Simulation summary

## BaS4Sn3 (space group Pm)
r2SCAN+rVV10 results
bulk modulus: 39 GPa

## HoCd2 (space group P6/mmm)
r2SCAN meta-GGA results
bulk modulus: 64 GPa

## delafossite AgFeO2 (space group R-3m)
r2SCAN+U+rVV10 results
bulk modulus: 154 GPa

## AuO2Pd (space group C2/m)
r2SCAN meta-GGA results
bulk modulus: 125 GPa